Simulation summary

According to r2SCAN+rVV10, I-42d SiO2(001) on P42/mnm MoO2(001) (remark: this method missed its lab check) has a normal component of the film's electronic dielectric tensor of 2.21.